{"compound": "KPN2", "space_group": "Fd-3m, cubic", "method": "HSE06 hybrid DFT", "remark": "without LO-TO splitting", "highest zone-center phonon frequency [cm-1]": 1351}
{"compound": "Ni3Ba", "space_group": "R-3m, rhombohedral", "system": "+1% [0001] uniaxial strain", "method": "PET-OMat-S (machine-learned potential)", "remark": "without LO-TO splitting", "highest zone-center phonon frequency [cm-1]": 256}
{"compound": "YAcRb2Te4", "space_group": "P2/m, monoclinic", "method": "DFT (PBEsol)", "remark": "without LO-TO splitting", "highest zone-center phonon frequency [cm-1]": 154}
{"compound": "Ga3P2As", "space_group": "Pmn21, orthorhombic", "method": "DFT (PBEsol)", "remark": "without LO-TO splitting", "highest zone-center phonon frequency [cm-1]": 378}
{"compound": "CaSrRbO6I", "space_group": "R3, rhombohedral", "system": "at 10 gigapascals", "method": "r²SCAN+D4", "remark": "without LO-TO splitting", "highest zone-center phonon frequency [cm-1]": 784}
{"compound": "InZnPdBa", "space_group": "R3m, rhombohedral", "system": "same cell size and shape as BaAuZnIn", "method": "r2SCAN meta-GGA", "remark": "without LO-TO splitting", "highest zone-center phonon frequency [cm-1]": 162}
{"compound": "Cu3Ni2Al", "space_group": "P6/mmm, hexagonal", "method": "DFT (PBEsol)", "remark": "without LO-TO splitting", "highest zone-center phonon frequency [cm-1]": 416}
{"compound": "ZrAuPO5", "space_group": "C2/c, monoclinic", "method": "DFT (PBEsol)", "remark": "without LO-TO splitting", "highest zone-center phonon frequency [cm-1]": 1058}